Rb₂CeNi₃S₆ (Fmmm, no. 69); r2SCAN meta-GGA; average atomic basin volume of rubidium from Bader analysis 27.8 Å³; average atomic basin volume of cerium from Bader analysis 18.8 Å³; average atomic basin volume of nickel from Bader analysis 14.2 Å³; average atomic basin volume of sulfur from Bader analysis 28.1 Å³
Bi₂SnO₅ (Pnma, no. 62); r2SCAN meta-GGA; cell volume per atom 15.3 Å³ per atom
GdTc₂P₂ (I4/mmm, no. 139); r2SCAN meta-GGA; mean Bader effective charge QB of Gd 1.58 e; mean Bader effective charge QB of Tc -0.05 e; mean Bader effective charge QB of P -0.74 e
Sc2Zn2In (P4/mbm); r2SCAN meta-GGA; closest Zn–Zn contact distance 2.51 Å; shortest Zn–In bond length 2.81 Å; shortest Sc–Zn bond length 2.82 Å
Ti5InBi2 (I4/mcm); r2SCAN meta-GGA; imaginary part of the interband dielectric function at 3 eV 15; imaginary part of the interband dielectric function at 5 eV 12
Pd₇Sb₃ (C2/m, no. 12); r2SCAN meta-GGA; Pd-4d N(EF) per eV per Pd atom 0.31; Sb-5s N(EF) per eV per Sb atom 0.12; Sb-5p N(EF) per eV per Sb atom 0.47
ZrTi₄Ni₂ (Cmmm, no. 65); r2SCAN meta-GGA; ε1 at 633 nm -5.7; imaginary part of the dielectric function at 633 nm 27
C₁₂H₈ClFN₄O₇ (P1̄, no. 2); r²SCAN+rVV10; n(N 2p) per atom summed over filled states 2.3; occupied N 2p band center relative to the valence band maximum -7.88 eV; n(Cl 3p) per atom summed over filled states 5.0; occupied Cl 3p band center relative to the valence band maximum -2.79 eV; n(F 2p) per atom summed over filled states 5.2; occupied F 2p band center relative to the valence band maximum -5.54 eV
Ca₂CoRh₂ (Immm, no. 71); r2SCAN meta-GGA; cell volume per atom 19.7 Å³ per atom
RbGe₃P₃ (Pmc2₁, no. 26); r²SCAN+rVV10; energy above the convex hull 16 meV per atom; cohesive energy (E_coh) 3.62 eV atom⁻¹; density 3.57 g/cc
MgCdTi₂O₆ (R3, no. 146); r2SCAN meta-GGA; mean Bader effective charge QB of Mg 1.77 e; mean Bader effective charge QB of Cd 1.35 e; mean Bader effective charge QB of Ti 2.32 e; mean Bader effective charge QB of O -1.29 e
Tl₂Cr₂USe₆ (C2/m, no. 12); HSE06 hybrid DFT; calculated energy gap 0.99 eV